We ran DFT (r2SCAN) on the (212) surface of VIr4Be3 (space group Pmmn) and found that its work function φ is 5.19 eV.

When Ge1 Pt1 Y2 (space group Amm2, no. 38) is calculated with DFT (r2SCAN), the shear modulus μ is 45 GPa and the modulus of elasticity is 116 GPa.

We ran DFT (r2SCAN) on Be3 Ga2 O18 Si6 (space group P6/mcc, no. 192) and found that its average volume per atom is 12.0 Å^3/atom.

We ran DFT (r2SCAN) on Ag15InAl16Se24S8 (space group P1) (temperature: 300, carriers: electrons, doping: 19) and found that its effective polar phonon frequency in energy units is 26 meV and its longitudinal elastic modulus (AMSET input) is 73 GPa.